Formula, Symmetry, Functional, Volume per atom [Å3/atom]
RhCo2NiAg2, P1, PET-OMat-S (machine-learned potential), 13.8
orthorhombic WSnS4, Pmmn, r2SCAN+rVV10+SOC, 20.9